Simulation summary

Within LAK with a full core hole on r2SCAN geometries, an O atom (of a hydroxyl; neighbours Ga at 2.02 Å (which has 5 O), In at 2.17 Å (6 O), In at 2.21 Å (6 O); H at 0.994 Å; 0.99 Å from the defect) at interstitial H (charge +1; as a hydroxyl; nearest metals Ga at 2.4 Å, Ga at 2.6 Å, Ga at 2.6 Å, In at 2.6 Å and In at 2.9 Å) in amorphous oxide with a metal composition of In:Ga:Zn = 3:2:1 (remark: such values missed their lab check; a learned potential made the glass) is found to have an E_onset(with defect) − E_onset(without defect) for the same atom's O K-edge absorption of 2.27 eV and an O K-edge XAS centroid shift vs. the same atom in the defect-free structure of 1.31 eV.

An O atom (neighbours Ga at 1.93 Å (which has 4 O), Ga at 1.96 Å (4 O), Ga at 1.97 Å (4 O), Ga at 2.13 Å (5 O); 2.21 Å from the defect) at an O vacancy (charge +2; the missing O was bonded to 2 Ga and 1 Zn; nearest metals Ga at 1.8 Å, Zn at 2.0 Å, Ga at 2.1 Å, Ga at 3.3 Å and Ga at 3.7 Å) in low-density amorphous InGaZnO4 (5.53 g/cm³) was studied in LAK with a full core hole on r2SCAN geometries (remark: such values missed their lab check; a learned potential made the glass), where its E_onset(with defect) − E_onset(without defect) for the same atom's O K-edge absorption equals -0.29 eV and its O K-edge XAS centroid shift vs. the same atom in the defect-free structure equals -0.39 eV.